Simulation summary

Crystal & Symmetry & System & Functional & Remark & Result \\
\hline
interstitial hydrogen close to the interface of a-HfO$_{2}$ on 1L WS$_{2}$ & - & 6.0 Å from interface 1 in a-HfO$_{2}$, bonded to 1 O for q = +1 and to 2 Hf for q = -1 & HSE06+D3(BJ) & one site in one model; one charge is only metastable; not converged with the cell's size; its depth differs with its charge; this method missed its lab check; includes rebonding & configuration coordinate displacement ΔQ for the +1/-1 transition 11.6 amu^½ Å \\
the reaction AlI3* → AlI2* + I* on Al/Ir-terminated IrAl(110) precovered with 9.8 F per nm² & - & 1.02 nm² cell & r²SCAN+rVV10//rev-vdW-DF2 & the same calculation in rev-vdW-DF2 missed its lab check on clean surfaces' barriers; the layer has a lower arrangement that the search missed; the barrier may be too high, as the path starts above the reactants' lowest state; the saddle has no imaginary mode on a rigid slab; the surface itself rearranges; the layer rearranges into a higher form than its reference, and a lower one may exist; the search may have missed a lower arrangement of the layer; may include a further rebuilding of the surface; the clean surface's value is doubtful & TS energy shift, covered minus clean surface, gas-referenced -0.02 eV \\
monoclinic ZrO$_{2}$ & - & F–Ti complex ($\mathrm{F_{O}}$–$\mathrm{Ti_{Zr}}$), charge -1, spin 1, on the O site with 3 Zr at a mean 2.09 Å, about C1 symmetry, nucleus: Ti with 6 O at 2.14 to 2.29 Å and 1 F at 2.20 Å, part of the defect and with the most spin & PBEsol on HSE06 geometries & transition-metal guests' couplings missed their lab check; much of the isotropic part may be the PAW potential's error; the orbital term is left out, and may be large & isotropic hyperfine parameter a for ⁴⁷Ti 27.7 MHz \\
TaN & P$\bar{6}$2m & Os incorporated on the N sublattice ($\mathrm{Os_{N}}$) & DFT-r2SCAN & not checked against measurements; may not be converged with the cell's size & E$_{sol}$(Os) vs. bulk Os and N$_{2}$ 8.87 eV \\